Within GW (G₀W₀@HSE06), Bi4MgO8 (P-1, no. 2) ((001) biaxial strain, ε = +2%) is found to have a calculated electronic band gap of 2.4 eV.
Within MACE-MPA-0 (machine-learned potential), CaGeHfO5 (C2/c, no. 15) ((001) biaxial strain, ε = +2%) is found to have an energy relative to the unstrained structure of 6.503 meV per atom and an average of the two in-plane principal stresses (tension taken as positive) of 3.694 GPa.